At the PBEsol level, O at the (11-24)[1-100] symmetric tilt grain boundary in hcp Ru (one solute atom per 0.65 nm²) (remark: the same calculation in r2SCAN missed its lab check) shows an E_seg,min (from a bulk Ru interstitial site, negative if bound) of -2.09 eV.
According to RPBE, nitrogen at the coincidence-lattice interface between the (0001) face of Ru and the (001) face of TiN (A = 1.01 nm² per solute, coincidence lattice of 16:11 surface meshes, azimuthal rotation 4.3°, TiN strained by 3.1% and -0.2%) (remark: not checked against measurements; an idealized interface, with no sites tried inside the TiN) has an E_seg,min (from a bulk Ru interstitial site, negative if bound) of -1.22 eV.